Simulation summary

When Au4Al (Cmmm) is calculated with r²SCAN, the lattice parameter along the a axis is 4.311 Å, the unit-cell parameter b is 9.797 Å, the cell length c is 4.284 Å, the D$_{calc}$ is 14.96 g/cc, the mean distance to the closest neighbouring atom is 2.587 Å and the shortest nearest-neighbor distance is 2.581 Å. In experiments on Au4Al (cubic, P4132), the density is 16.2 g/cm³. We ran GGA-PBEsol on Na substituting for K in K2LiCrF6 (Fm-3m) (1 in 8) and found that its calculated maximum gap around the Fermi energy is 2.212 eV and its calculated energy separation between the highest filled and lowest empty states is 2.212 eV. We ran MGGAC on the (110) surface of Heusler MgNi2In (Fm-3m) (6.5 Å film) and found that its work function Φ is 4.5 eV. When Al$_2$AsSb (#12) is calculated with GGA-PBEsol, the lattice parameter along the a axis is 6.520 Å, the unit-cell parameter b is 3.812 Å and the cell length c is 6.963 Å. We ran PBEsol+DMFT on a (110)-oriented surface of GaRuCrV (#216) (slab thickness = 6.3 Å) and found that its calculated energy gap is 0.0 eV. We ran r²SCAN on Au$_{\mathrm{Pt}}$ (next to 3 Ge, 5 Pt and 2 Si) in Pt$_6$Ge$_3$Si (#12) (on 1 of 18 sublattice sites) and found that its density of states within about 0.4 eV of the Fermi energy is 0.326 states/eV per atom. We ran GGA-PBEsol on Cu$_6$ScSi$_2$ (#123) and found that its density of states within about 0.4 eV of the Fermi energy is 0.346 states/eV per atom. When ZrTiPd2Cu2Al2 (P-4m2) is calculated with r²SCAN, the lattice parameter along the a axis is 4.382 Å, the cell length c is 6.268 Å, the D$_{calc}$ is 7.353 g/cc, the mean distance to the closest neighbouring atom is 2.661 Å and the mean nearest-neighbour (NN) distance of zirconium for a coordination number of 14 is 2.908 Å. We ran r²SCAN+rVV10 on MoZnN$_2$ (#194) and found that its E$_f$ is -0.5 eV/atom. We ran SOGGA11-X on Zn$_3$HgS$_4$ (#6) and found that its calculated maximum gap around the Fermi energy is 4.088 eV and its calculated energy separation between the highest filled and lowest empty states is 4.088 eV. We ran HSE on C$_{\mathrm{N}}$ (next to 1 Al) in AlGa$_2$NAs$_2$ (#156) (with 25% carbon) and found that its density of states within about 0.4 eV of the Fermi energy is 0.123 states/eV per atom. We ran HSE on neutral Ga$_{\mathrm{Ti}}$ in GaMo$_2$TiC$_2$ (#194) (48-atom supercell, elemental reference states) (remark: doubtful: it includes the strain energy of another functional's geometry) and found that its ΔE$_f$ is 5.7 eV.